{"compound": "Bi3Se4", "space_group": "R-3m", "method": "rev-vdW-DF2", "total magnetic moment per atom [Bohr magnetons per atom]": 0.00}
{"compound": "Ge3Te4", "space_group": "P212121", "method": "r2SCAN+rVV10", "total magnetic moment per atom [Bohr magnetons per atom]": 0.00}
{"compound": "Fe2ScSi2", "space_group": "Pbcm, no. 57", "method": "r²SCAN", "total magnetic moment per atom [Bohr magnetons per atom]": 0.00}
{"compound": "Cu2NiH", "space_group": "P4/nmm, no. 129", "method": "r²SCAN", "total magnetic moment per atom [Bohr magnetons per atom]": 0.00}
{"compound": "In2MgGeN4", "space_group": "I-42m, no. 121", "method": "r2SCAN+rVV10", "total magnetic moment per atom [Bohr magnetons per atom]": 0.00}
{"compound": "Cd3Au2K", "space_group": "C2/m, no. 12", "method": "LDA", "total magnetic moment per atom [Bohr magnetons per atom]": 0.00}
{"compound": "TaTi3N2", "space_group": "P21/m, no. 11", "method": "r²SCAN", "total magnetic moment per atom [Bohr magnetons per atom]": 0.00}
{"compound": "Y7RhZr8N16", "space_group": "P-1", "method": "GGA-PBEsol", "total magnetic moment per atom [Bohr magnetons per atom]": 0.00}
{"compound": "GaZnZr6", "space_group": "Fm-3m, no. 225", "method": "r²SCAN", "total magnetic moment per atom [Bohr magnetons per atom]": 0.00}
{"compound": "ordered CaSn0.9375Si0.0625O3", "space_group": "P-1, no. 2", "method": "GGA-PBEsol", "total magnetic moment per atom [Bohr magnetons per atom]": 0.00}
{"compound": "Tm2V2O7", "space_group": "Fd-3m", "method": "r²SCAN", "remark": "4f moments left out", "total magnetic moment per atom [Bohr magnetons per atom]": 0.18}
{"compound": "NiMgLa2O6", "space_group": "R-3, no. 148", "method": "HSE", "total magnetic moment per atom [Bohr magnetons per atom]": 0.00}
{"compound": "CrMnNaF6", "space_group": "P321, no. 150", "method": "r2SCAN+U", "remark": "the magnetic order is undecided", "total magnetic moment per atom [Bohr magnetons per atom]": 0.67, "measured": "CrMnNaF6 (phase not stated): saturation moment per atom 0.67 μB (4.2 K)"}
{"compound": "WIn7Mg16Cu8Se32", "space_group": "P1, no. 1", "method": "r2SCAN+rVV10", "remark": "the magnetic order is undecided", "total magnetic moment per atom [Bohr magnetons per atom]": 0.00}
{"compound": "ordered CrHf0.125Ti0.875F6", "space_group": "I4/mmm, no. 139", "method": "r2SCAN+U", "total magnetic moment per atom [Bohr magnetons per atom]": 0.00}
{"compound": "rock salt PaAs", "method": "r²SCAN", "total magnetic moment per atom [Bohr magnetons per atom]": 0.00}